According to DFT (PBEsol), Pt2CdCu (P4/mmm) has a resistivity at 300 K of 4.1 μΩ cm.
According to DFT (r2SCAN), BaAuSn3 (I4mm) has a resistivity at 300 K of 20.1 μΩ cm.
At the DFT (PBEsol) level, ScZrZn4Ga2 (P-6m2) shows a resistivity at 300 K of 78.8 μΩ cm.
At the DFT (PBEsol) level, LaNiRuSn2 (I-4m2) shows a resistivity at 300 K of 43.2 μΩ cm.